Computed values

crystal & space group & case & functional & remark & result \\
\hline
MgPb3S2SeTe & I4mm & - & MS1 & - & median optical transition energy E$_{med}$ 2.998 eV \\
Nb$_{2}$Os$_{3}$Sn$_{2}$ & #160 & [0001] axis strained uniaxially by -3% & DFT-r2SCAN & - & median optical transition energy E$_{med}$ 2.885 eV; strain energy 15.32 meV/atom; uniaxial stress (tension positive) -9.281 GPa \\
Hg$_{4}$Se$_{3}$S & #2 & - & HSE12 & - & median optical transition energy E$_{med}$ 5.441 eV \\
MgCu$_{2}$F$_{8}$ & #97 & - & AK13 & - & median optical transition energy E$_{med}$ 4.180 eV \\
Lu2ScAuO6 & P-1 & on the lattice of Lu2ScCuO6 & DFT-PBEsol & - & median optical transition energy E$_{med}$ 7.397 eV \\
Mg2Ge5ZnO8 & P4mm & at 1.5 GPa & r2SCAN+rVV10 & - & median optical transition energy E$_{med}$ 5.594 eV \\
cubic inverse perovskite Ca$_{3}$GeO & - & - & DFT-HSE06 & doubtful & median optical transition energy E$_{med}$ 3.565 eV \\
Sr$_{2}$OTe & #129 & external pressure of 8 GPa & MS2 & - & median optical transition energy E$_{med}$ 6.196 eV \\
chalcopyrite CuBSe$_{2}$ & #122 & - & TASK & - & median optical transition energy E$_{med}$ 6.020 eV \\
Ca$_{4}$HfPtO$_{8}$ & #10 & - & DFT-r2SCAN & - & median optical transition energy E$_{med}$ 8.183 eV \\
Ag$_{2}$InGaGeO$_{6}$ & #5 & - & mBEEF & - & median optical transition energy E$_{med}$ 7.914 eV \\
TiSeS$_{4}$ & #10 & -3.6% biaxial (100) strain at constant perpendicular cell length & DFT-r2SCAN & - & median optical transition energy E$_{med}$ 2.536 eV \\
MgAsP & #21 & [001], [010] shear strain component = +2.25% & HSE06+BSE & - & median optical transition energy E$_{med}$ 4.205 eV \\
YLuCu2Te4 & P2/m & - & DFT-r2SCAN & - & median optical transition energy E$_{med}$ 3.634 eV \\
SO$_{2}$ & #41 & [100] axis strained uniaxially by +1.6% & rev-vdW-DF2 & - & median optical transition energy E$_{med}$ 8.475 eV; strain energy 0.039 meV/atom; uniaxial stress (tension positive) 0.217 GPa \\
SeOCl$_{2}$ & #11 & external pressure of 2 GPa & HLE17 & - & median optical transition energy E$_{med}$ 5.325 eV \\